Simulation summary

When an O atom (bonded to 2 Ga and 1 Zn; 3.01 Å from the defect) at an O vacancy with one H 4.0 Å away (charge -1; as H on metal; the missing O was bonded to 2 In and 1 Ga; the metals nearest to the vacant site are Zn at 1.7 Å, In at 2.0 Å, In at 2.5 Å, Zn at 3.0 Å and Ga at 3.5 Å) in melt-quenched amorphous InGaZnO$_{4}$ (quench rate 270 K/ps) is calculated with LAK on r2SCAN geometries (remark: such values missed their lab check; a learned potential made the glass; it may ionize in a larger cell; metals trap two of the electrons, and in HSE06 such forms are almost never as stable as charge +1; the sign means little, as η is near 1), the ¹⁷O QCC (C_Q) is 2.94 MHz.
We ran r2SCAN on an O atom (bonded to 3 In and 1 Zn; 3.12 Å from the defect) at an O vacancy holding one H (charge +1; as H on metal; the missing O was bonded to 4 In; nearest metals In at 2.0 Å, In at 2.4 Å, In at 2.5 Å, In at 2.7 Å and Zn at 3.1 Å) in amorphous In-Zn oxide (In:Zn = 5:1) (remark: such values missed their lab check; a learned potential made the glass) and found that its ¹⁷O QCC (C_Q) is 3.48 MHz and its asymmetry parameter of the nuclear quadrupole interaction is 0.50.
When an O atom (bonded to 1 In, 1 Ga and 2 Zn; 3.77 Å from the defect) at interstitial H (charge -1; as a hydroxyl; nearest metals Zn at 2.5 Å, In at 2.6 Å, Zn at 2.9 Å, In at 2.9 Å and Zn at 3.4 Å) in amorphous In-Ga-Zn-O (In:Ga:Zn = 1:1:4) is calculated with r2SCAN (remark: such values missed their lab check; a learned potential made the glass; metals trap two of the electrons, and in HSE06 such forms are almost never as stable as charge +1; includes a lasting rearrangement of the glass), the ¹⁷O QCC (C_Q) is -2.14 MHz and the asymmetry parameter of the nuclear quadrupole interaction is 0.80.
When an O atom (bonded to 2 In and 2 Zn; 3.58 Å from the defect) at interstitial H (charge -1; as a hydroxyl; nearest metals Ga at 2.3 Å, Ga at 2.4 Å, In at 2.8 Å, In at 2.8 Å and Zn at 2.9 Å) in amorphous In-Ga-Zn oxide (In:Ga:Zn = 1:1:2) is calculated with HSE06 on r2SCAN geometries (remark: such values missed their lab check; a learned potential made the glass; it may ionize in a larger cell; metals trap two of the electrons, and in HSE06 such forms are almost never as stable as charge +1; includes a lasting rearrangement of the glass), the ¹⁷O QCC (C_Q) is 2.40 MHz.
When an O atom (bonded to 1 In and 2 Ga; 3.57 Å from the defect) at interstitial H (charge +1; as a hydroxyl; nearest metals Ga at 2.4 Å, In at 2.7 Å, Ga at 3.0 Å, Zn at 3.1 Å and Ga at 3.4 Å) in amorphous In-Ga-Zn-O (In:Ga:Zn = 1:4:1) is calculated with HSE06 on r2SCAN geometries (remark: such values missed their lab check; a learned potential made the glass), the ¹⁷O QCC (C_Q) is 6.41 MHz.
When an O atom (bonded to 1 In and 3 Zn at 1.99 to 2.19 Å) in In-Zn-O in the amorphous phase (In:Zn at. ratio 1:2) (defect-free, melt-quenched sample 7) is calculated with HSE06 on r2SCAN geometries (remark: such values missed their lab check; a learned potential made the glass), the ¹⁷O QCC (C_Q) is 1.60 MHz.
When an O atom (bonded to 4 In; 3.97 Å from the defect) at an O vacancy holding two H (charge 0; as two H on metals; the missing O was bonded to 4 In; nearest metals In at 2.2 Å, In at 2.2 Å, In at 2.3 Å, In at 2.4 Å and Ga at 3.7 Å) in In-Ga-O in the amorphous phase (In:Ga at. ratio 2:1) is calculated with LAK on r2SCAN geometries (remark: such values missed their lab check; a learned potential made the glass; the sign means little, as η is near 1), the ¹⁷O QCC (C_Q) is -2.91 MHz.
We ran HSE06 on r2SCAN geometries on an O atom (bonded to 2 Ga and 1 Zn; 2.88 Å from the defect) at an O vacancy (charge 0; the missing O was bonded to 3 Ga; nearest metals Ga at 1.5 Å, Ga at 1.6 Å, Ga at 2.1 Å, Ga at 3.6 Å and Ga at 3.7 Å) in Ga-Zn-O in the amorphous phase (Ga:Zn at. ratio 5:1) (remark: such values missed their lab check; a learned potential made the glass) and found that its ¹⁷O QCC (C_Q) is 5.78 MHz.
When an O atom (bonded to 2 In, 1 Ga and 1 Zn at 1.91 to 2.23 Å) in amorphous In-Ga-Zn-O (In:Ga:Zn = 3:2:1) (defect-free, melt-quenched sample 7) is calculated with r2SCAN (remark: such values missed their lab check; a learned potential made the glass), the ¹⁷O QCC (C_Q) is -1.23 MHz and the asymmetry parameter of the nuclear quadrupole interaction is 0.87.
When an O atom (bonded to 1 In, 2 Ga and 1 Zn; 2.91 Å from the defect) at an O vacancy holding one H (charge -1; as H on metal; the missing O was bonded to 1 In and 2 Ga; nearest metals Ga at 1.9 Å, In at 2.0 Å, Ga at 2.5 Å, Zn at 2.7 Å and In at 3.1 Å) in amorphous In-Ga-Zn-O (In:Ga:Zn = 1:2:1) is calculated with HSE06 on r2SCAN geometries (remark: such values missed their lab check; a learned potential made the glass; metals trap two of the electrons, and in HSE06 such forms are almost never as stable as charge +1; includes a lasting rearrangement of the glass), the ¹⁷O QCC (C_Q) is -2.38 MHz.
When an O atom (bonded to 1 In and 2 Ga; 2.66 Å from the defect) at an O vacancy holding one H (charge +1; as H on metal; the missing O was bonded to 3 Ga; nearest metals Ga at 1.9 Å, Ga at 2.2 Å, Ga at 2.5 Å, Ga at 3.4 Å and Ga at 3.4 Å) in In-Ga-O in the amorphous phase (In:Ga at. ratio 1:5) is calculated with r2SCAN (remark: such values missed their lab check; a learned potential made the glass; includes a lasting rearrangement of the glass), the ¹⁷O QCC (C_Q) is 5.20 MHz and the asymmetry parameter of the nuclear quadrupole interaction is 0.75.
We ran r2SCAN on an O atom (bonded to 4 Zn at 1.94 to 2.09 Å) in Ga-Zn-O in the amorphous phase (Ga:Zn at. ratio 1:5) (defect-free, melt-quenched sample 6) (remark: such values missed their lab check; a learned potential made the glass) and found that its ¹⁷O QCC (C_Q) is 1.81 MHz and its asymmetry parameter of the nuclear quadrupole interaction is 0.88.